DFT results

cubic Si3NbSe8 (space group Pm-3m, #221), at 4.5 gigapascals by DFT-PBE → calculated band gap Eg 0.00 eV
Sc2PbS4 (space group Pnma), +3% uniaxial strain along [001] by mBJ → calculated band gap Eg 2.26 eV
SnSiGe2 (space group R-3m), +2.25% biaxial strain in the (0001) plane, other dimensions held by AM05 → calculated band gap Eg 0.00 eV
hexagonal MoReS3Se (space group P-6m2, #187) by DFT-PBE → calculated band gap Eg 0.00 eV